Simulation summary

Within transition-state theory on optB88-vdW//r²SCAN+rVV10, the reaction Ru(tmm)(CO)3 → Ru(tmm)(CO)2* + CO* (Ru(tmm)(CO)3 = tricarbonyl(trimethylenemethane)ruthenium) at a full inhibitor layer of p-toluidine (bound by toluidine → C7H8N* + ½ H2; 5.6 per nm²), less one molecule per cell, on bare TiN(100) (1.78 nm² cell, gas at 10 Pa) (remark: not checked against measurements; from a constrained structure, not a true saddle; with estimated vibrations) is found to have a log10 of the reaction probability per surface collision at 250 °C of -49.0.

The reaction O-H* + Cu(dmap)2 → O-Cu(dmap)* + Hdmap (Cu(dmap)2 = bis(1-dimethylamino-2-propoxo)copper) at a full inhibitor layer of (dimethylamino)trimethylsilane (bound by SiMe3(NMe2) + H* → SiC3H9* + C2H7N; 0.7 per nm²) on methylated amorphous SiO2 (a model of SiOCH), with 2.8 Si-CH3 and 1.4 OH per nm² (1.45 nm² cell, gas at 10 Pa) was studied in transition-state theory on r²SCAN+rVV10 (remark: not checked against measurements; one patch of a glass that a learned potential made; the slab may have a lower form; with estimated vibrations), where its log10(net TOF / s⁻¹) at 150 °C, without competing reactions equals -4.5, its log10(net TOF / s⁻¹) at 250 °C, without competing reactions equals -2.9 and its log10(net TOF / s⁻¹) at 350 °C, without competing reactions equals -1.8.

The reaction O-H* + Si3H8 → O-SiH2(SiH3)* + SiH4 on amorphous HfO<sub>2</sub> with 6.7×10¹⁴ OH/cm² (1.19 nm² supercell, gas pressure 10 Pa) was studied in transition-state theory on optB88-vdW//r²SCAN+rVV10 (remark: r2SCAN+rVV10 missed its lab check on sticking probabilities; one patch of a glass that a learned potential made; with estimated vibrations), where its log10 k<sub>fwd</sub> (k<sub>fwd</sub> in s⁻¹, adsorbed reactant) at 250 °C equals -0.7.

Within transition-state theory on optB88-vdW//r²SCAN+rVV10, bis(ethylbenzene)molybdenum adsorbed on a-Si<sub>2</sub>N<sub>2</sub>O with NH<sub>2</sub>, OH and NH surface densities of 1.7, 3.4 and 3.4 nm⁻² (1.18 nm² supercell, gas pressure 10 Pa) (remark: not checked against measurements; one patch of a glass that a learned potential made; the slab has a lower form) is found to have a base-10 logarithm of the equilibrium fractional coverage of the intact adsorbate at 250 °C, without reactions of -4.1.